{"formula": "Mg2SiO4", "sg": "P-3m1", "case": "Au substituting for Si, 1 in 6", "xc": "RS-DDH", "calculated energy separation between the highest filled and lowest empty states [eV]": 4.578, "total magnetic moment per cell [μ_B]": 1, "largest on-site spin moment [μ_B]": 0.737}
{"formula": "MgSc2In", "sg": "Fm-3m", "case": "Zn substituting for Mg, 1 in 8", "xc": "PET-OMat-S (machine-learned potential)", "ΔE_sub [eV]": -0.50}
{"formula": "L10 CuAu", "sg": "P4/mmm, No. 123", "case": "Lu_Au, 1 in 16", "xc": "HSE06 hybrid DFT", "ΔE_sub [eV]": -0.94}
{"formula": "Ca2Nb2O7", "sg": "Fd-3m", "case": "Sc substituting for Nb, 1 in 8", "xc": "r2SCAN+D3(BJ)", "total magnetic moment per cell [μ_B]": 2, "largest on-site spin moment [μ_B]": 0.437}
{"formula": "Al₄Ru₅Cr", "sg": "P4/mmm, No. 123", "xc": "r2SCAN meta-GGA", "atomic volume [Å^3/atom]": 13.2}
{"formula": "Cr₃Se₄", "sg": "P1̄, No. 2", "case": "Ti_Cr (site 1 of 2), 1 in 12", "xc": "r2SCAN meta-GGA", "lattice constant a [Å]": 3.649, "unit-cell parameter b [Å]": 6.360, "unit-cell edge length c [Å]": 6.952, "avg. dopant–NN distance (6 neighbors) [Å]": 2.635, "ΔV_atom/V_atom [%]": 0.015}
{"formula": "In₃RhIr₂Mg₃", "sg": "P6̄2m, No. 189", "case": "(101̄0) face, 13.2 Å film", "xc": "r2SCAN meta-GGA", "work function Φ [eV]": 4.11}
{"formula": "Ru₂YbGe₂", "sg": "I4/mmm, No. 139", "case": "(100) face, 8.4 Å film", "xc": "r2SCAN meta-GGA", "work function Φ [eV]": 4.29}
{"formula": "ZrP2O6F2", "sg": "P-3m1", "xc": "SevenNet-l3i5+D3(BJ) (machine-learned potential)", "elastic stiffness c44 [GPa]": 21.56, "ν_H": 0.194}
{"formula": "HgCd₂Se₂Te", "sg": "Cm, No. 8", "case": "V_Te×, 36-atom cell, from the pure elements", "xc": "SevenNet-0 (machine-learned potential)", "E_f [eV]": 1.70}
{"formula": "Y₂TeS", "sg": "P6₃/mmc, No. 194", "case": "(112̄0) face, 6.0 Å film", "xc": "DFT-LDA", "remark": "doubtful: it includes the strain energy of another functional's geometry", "surface energy per unit area [J/m2]": 1.14}
{"formula": "CoTa₂Ti₂", "sg": "I4/mmm, No. 139", "case": "Co_Ta×, 25-atom cell, from the pure elements", "xc": "PET-OMat-S (machine-learned potential)", "remark": "doubtful: it relaxed to a cell whose proportions differ from the given one's by over 8%", "E_f [eV]": -0.34}
{"formula": "Ru₂SrGeAs", "sg": "I4mm, No. 107", "case": "Au_Ru, 1 in 10", "xc": "MACE-MPA-0 (machine-learned potential)", "ΔE_sub [eV]": 0.62}
{"formula": "Ti₂Hf₃Se₉Te", "sg": "P3m1, No. 156", "case": "V_Se× (site 1 of 9), 45-atom cell, from the pure elements", "xc": "r2SCAN meta-GGA", "remark": "doubtful: it includes the strain energy of another functional's geometry", "E_f [eV]": 3.93}
{"formula": "Au2C3S3", "sg": "P-1", "xc": "DFT (PBEsol)", "atomic volume [Å^3/atom]": 17.4}
{"formula": "Mo₂C", "sg": "P3̄1m, No. 162", "case": "N_C (site 1 of 2), 1 in 9", "xc": "BEEF-vdW", "average DOS within approximately ±0.4 eV of the Fermi level [states/eV per atom]": 0.690}